Crystal & Symmetry & System & Method & Remark & Hole mass (harmonic mean over directions) [m_e] \\
\hline
BP & P63/mmc & sheet, 4 layers & DFT (PBE) & doubtful: the gap is so narrow that the bands may be inverted & 0.167 \\
orthorhombic Hf$_{2}$ZrTiN$_{4}$Br$_{4}$ & Fmm2 & - & PBE+D3(BJ) & doubtful & 0.537 \\
2H-tungsten(IV) sulfide & P6$_{3}$/mmc & two-dimensional crystal, 1-layer slab & LDA (VWN) & - & 0.417 \\
rhombohedral GeSb$_{2}$Se$_{4}$ & R3m & - & AM05 & doubtful: the gap is so narrow that the bands may be inverted & 0.150 \\